First-principles data

HSE06 predicts that $\mathrm{As_{Si}}$–$\mathrm{F_{i}}$ in diamond cubic Si (charge +1, spin 1/2, about Cs symmetry, nucleus: Si with 4 Si at 2.34 to 2.35 Å, 5.59 Å from the atom with the most spin) (remark: this charge is never the stable one; probably depends on the cell's size; the isotropic part lacks core polarization) has an isotropic ²⁹Si hyperfine coupling a of -19.6 MHz and an axial ²⁹Si hyperfine coupling b (A∥ = a + 2b) of -1.15 MHz.
r2SCAN on HSE06 geometries gives $\mathrm{V_{Si}}$–$\mathrm{O_{i}}$ in 4H-SiC (P6$_{3}$mc) (4H polytype, charge -1, spin 1/2, on the hexagonal site of Si, about Cs symmetry, nucleus: Si with 4 C at 1.84 to 1.90 Å, 1.84 Å from the atom with the most spin) (remark: the isotropic part lacks core polarization) an isotropic ²⁹Si hyperfine coupling a of 29.3 MHz and an axial ²⁹Si hyperfine coupling b (A∥ = a + 2b) of 0.50 MHz.